Simulation summary

tetragonal P42/nmc Hf₀.₅Zr₀.₅O₂ with Mn substituting 3.12% of the cation sites and charge-compensating vacancies on 1.56% of the O sites, zero external stress, random alloy modelled by one Zr₁₆Hf₁₅MnO₆₃ SQS / DFT (PBEsol) (remark: the same calculation in r2SCAN+rVV10 missed its lab check) / energy relative to the polar o-phase (Pca2_1): 37.8 meV per formula unit
Si (silicon), substitutional sulfur atom, charge +1, spin 1/2, about C3v symmetry, nucleus: Si with 3 Si at 2.35 Å and 1 S at 2.42 Å, 3.97 Å from the atom with the most spin / PBEsol on HSE06 geometries / net unpaired spin inside the atomic Voronoi polyhedron: 0.085 electrons
Mn–Pd pair (neutral atoms, isolated), CM-frame energies, classical scattering off the repulsive wall of the lowest electronic state found / scalar-relativistic LDA (remark: not checked against measurements) / σm at 100 eV: 3.78 Å² / σm at 300 eV: 2.42 Å² / σm at 1000 eV: 1.37 Å² / σm at 3000 eV: 0.733 Å²
Cu adatom on free-standing single-layer 1T-PtSe₂ with a V_Pt monovacancy, at the site where it settles coming from above, 47 atoms per repeat unit of the sheet / r²SCAN+rVV10 (remark: the spin state depends on the k-mesh) / HOMO energy relative to the vacuum level on the atom's side: -4.94 eV / energy of the lowest unoccupied state referenced to the atom-side vacuum level: -4.63 eV